First-principles data

crystal, space group, case, functional, remark, result, experiment
ordered Sn0.5Ge0.5C3, P-42m, -, PBEsol, -, bulk modulus 227 GPa, -
ordered Si0.5Ge0.5, P-3m1, -, PET-MAD-S 1.6 (machine-learned potential), -, elastic constant C44 41.04 GPa, -
BeCrN2, P63/mmc, -, PBEsol, -, formation energy -0.8 eV per atom, -
ordered K0.5Li0.5Ta0.5Nb0.5O3, R3, -, MACE-MPA-0+D3(BJ) (machine-learned potential), -, formation energy -2.7 eV per atom, -
Sc2AlN3, I-4m2, -, MACE-MPA-0 (machine-learned potential), doubtful: it relaxed to a cell whose proportions differ from the given one's by over 8%; without LO-TO splitting, highest zone-center phonon frequency 636 cm⁻¹, -
Sr2HfFeO6, Fm-3m, (001)-plane biaxial strain: +1.6%, r²SCAN, -, volume 13 Å³ per atom, -
ordered Ta0.4Nb0.6N, P-6m2, (0001)-plane biaxial strain: -2.25%, PET-OMat-S (machine-learned potential), -, lowest optical phonon at the zone centre (negative if imaginary) 87.76 cm⁻¹, -
ordered CdBr1.5I0.5, P-6m2, -, SevenNet-0 (machine-learned potential), -, volume 38 Å³ per atom, -
SrYCo4C4, F222, (001)-plane biaxial strain: -1%, PET-OMat-S (machine-learned potential), -, "energy relative to the unstrained cell 1.738 meV/atom; mean in-plane stress, positive in tension -2.396 GPa", -
bismuth manganite, Pm-3m, -, PBEsol, -, spin polarisation near the Fermi level -23.14 %; largest spin moment on one atom 3.328 μB, "BiMnO3 (monoclinic perovskite, C2): ordered moment 3.2 μB (for Mn, 20 K, neutron powder diffraction)"
ordered BaZr0.5Ti0.5O3, P4/mmm, uniaxially strained by +0.8% along [110], r²SCAN, -, "energy relative to the unstrained cell 0.648 meV/atom; uniaxial stress, positive in tension 2.095 GPa", -
CuSbF2Br2, Pmn21, -, PBEsol0, -, calculated band gap 2.7 eV, -